When the neutral Sn vacancy in ZrSnS3Se (Imm2) (24-site supercell) is calculated with HSE06, the theoretical widest gap near the Fermi level is 0.765 eV and the theoretical gap between filled and empty levels is 0.765 eV.